Calculations on HfPdGa [P-62m, no. 189] with DFT-r2SCAN (remark: doubtful) yield a density of states within about 0.2 eV of the Fermi level of 0.303 states/eV per atom.
With DFT-r2SCAN, we obtain for ScTiZr6 [P-6m2, no. 187] a density of states within about 0.2 eV of the Fermi level of 0.716 states/eV per atom.
With PBEsol+SOC, we obtain for D019 MoCo3 (under uniaxial strain of -3% in the [1-100] direction) a density of states within about 0.2 eV of the Fermi level of 0.862 states/eV per atom, a largest spin moment on one atom of 0.305 μB and a largest orbital moment on one atom, in size of 0.010 μB.
Calculations on SnPt2S2Se4 [P3m1, no. 156] (under uniaxial strain of -2.4% in the [1-100] direction) with r²SCAN+D3(BJ) (remark: doubtful: the average over energy may be far from the value at the Fermi level itself, and can even change the other way) yield a density of states within about 0.2 eV of the Fermi level of 0.084 states/eV per atom.
Calculations on InBP2 [P3m1] (-1.5% biaxial strain in the (0001) plane) with SCAN+rVV10 yield a density of states within about 0.2 eV of the Fermi level of 0.125 states/eV per atom.
With DFT (LDA), we obtain for Ag3Cu3Sn2 [R3m, no. 160] a density of states within about 0.2 eV of the Fermi level of 0.227 states/eV per atom.
With DFT (LDA), we obtain for Sm2Ir3PdSi4 [P-4m2, no. 115] a density of states within about 0.2 eV of the Fermi level of 3.043 states/eV per atom, a spin polarisation near the Fermi level of 80.04 % and a largest spin moment on one atom of 5.447 μB.
Calculations on YCrNi6 [P4/mmm, no. 123] with N12 yield a density of states within about 0.2 eV of the Fermi level of 0.749 states/eV per atom, a spin polarisation near the Fermi level of 76.29 % and a largest spin moment on one atom of 1.580 μB.
With DFT-r2SCAN, we obtain for Sn3Si2 [R-3m, no. 166] ((0001) in-plane biaxial strain of -2%) a density of states within about 0.2 eV of the Fermi level of 0.067 states/eV per atom, an energy relative to the unstrained cell of 9.781 meV/atom and a mean in-plane stress, positive in tension of -2.736 GPa.
Calculations on Zr2HgAl [P4/mmm, no. 123] with WC yield a density of states within about 0.2 eV of the Fermi level of 0.753 states/eV per atom and a mean Fermi velocity of 3.879 10⁵ m/s.
Calculations on V7Mo2 [C2/m] (+0.75% biaxial strain in the (100) plane) with DFT-r2SCAN yield a density of states within about 0.2 eV of the Fermi level of 1.307 states/eV per atom, an energy relative to the unstrained cell of 1.566 meV/atom and a mean in-plane stress, positive in tension of 2.427 GPa.
Calculations on Nb4W2CoCu [R-3m, no. 166] with DFT-HSE06 yield a density of states within about 0.2 eV of the Fermi level of 0.503 states/eV per atom, a spin polarisation near the Fermi level of 19.01 % and a largest spin moment on one atom of 1.929 μB.
With DFT-PBEsol, we obtain for BaYb2NiO5 [Immm, no. 71] (under uniaxial strain of +0.75% in the [001] direction) (remark: 4f moments left out) a density of states within about 0.2 eV of the Fermi level of 0.311 states/eV per atom, a spin polarisation near the Fermi level of -68.41 % and a largest spin moment on one atom of 0.879 μB.
With WC, we obtain for RhPt2Cu4Ni [I4/mmm] (-0.5% biaxial strain in the (001) plane) a density of states within about 0.2 eV of the Fermi level of 1.423 states/eV per atom.
Calculations on Hf3PdO [Cmcm] with DFT-HSE06 yield a density of states within about 0.2 eV of the Fermi level of 0.397 states/eV per atom.
Calculations on In3AlN2P2 [Cm, no. 8] (in the In3AlN2As2 lattice) with DFT-r2SCAN yield a density of states within about 0.2 eV of the Fermi level of 0.088 states/eV per atom.
With r²SCAN+SOC, we obtain for MAX-phase niobium gallium carbide (under uniaxial strain of +1% in the [0001] direction) a density of states within about 0.2 eV of the Fermi level of 0.416 states/eV per atom, an energy relative to the unstrained cell of 0.832 meV/atom and a uniaxial stress, positive in tension of 1.991 GPa.
With DFT-PBEsol, we obtain for Mo3RuCN [Imm2, no. 44] (under uniaxial strain of -0.5% in the [100] direction) (remark: doubtful: the average over energy may be far from the value at the Fermi level itself, and can even change the other way) a density of states within about 0.2 eV of the Fermi level of 0.650 states/eV per atom.
With mBEEF, we obtain for LuCoGa5 [P4/mmm] a density of states within about 0.2 eV of the Fermi level of 0.271 states/eV per atom.
Calculations on TaW6Co [P4/mmm, no. 123] with DFT-r2SCAN yield a density of states within about 0.2 eV of the Fermi level of 0.492 states/eV per atom, a spin polarisation near the Fermi level of 9.90 % and a largest spin moment on one atom of 1.792 μB.
Calculations on PtAuO2 [P2/m, no. 10] with vdW-DF2 yield a density of states within about 0.2 eV of the Fermi level of 0.497 states/eV per atom, a shear modulus (Hill average) of 27.56 GPa, a Young's modulus (Hill average) of 73.17 GPa, a Poisson's ratio (Hill average) of 0.327, a longitudinal speed of sound in a polycrystal of 3.126 km/s and a transverse speed of sound in a polycrystal of 1.584 km/s.
With DFT-PBEsol, we obtain for V8CrMn [C2/m, no. 12] a density of states within about 0.2 eV of the Fermi level of 1.267 states/eV per atom, a shear modulus (Hill average) of 44.94 GPa, a Young's modulus (Hill average) of 126.0 GPa, a Poisson's ratio (Hill average) of 0.402, a longitudinal speed of sound in a polycrystal of 6.314 km/s and a transverse speed of sound in a polycrystal of 2.553 km/s.
With DFT-r2SCAN, we obtain for TiNiGe [P-6m2] a density of states within about 0.2 eV of the Fermi level of 0.625 states/eV per atom, a mean Fermi velocity of 3.180 10⁵ m/s, a shear modulus (Hill average) of 82.07 GPa, a Young's modulus (Hill average) of 211.6 GPa, an elastic constant C11 of 317.5 GPa and an elastic constant C12 of 141.3 GPa.
With r²SCAN-L, we obtain for delafossite PdCoO2 [R-3m, no. 166] (+1.5% shear deformation between [1-100] and [0001]) a density of states within about 0.2 eV of the Fermi level of 0.148 states/eV per atom.